First-principles data

HSE06@PBE run on Zr3Ge3N8 (R3), biaxially strained by +2% in the (0001) plane, cell otherwise fixed finished: theoretical direct band gap = 3.244 eV
HSE03 run on CuAlC2O6 (R-3), +0.75% (0001) biaxial strain finished: theoretical direct band gap = 3.211 eV